TlInSeCl6 [I-4, no. 82]; PET-MAD-S 1.6 (machine-learned potential) (remark: without LO-TO splitting); highest optical phonon frequency at Γ: 292 1/cm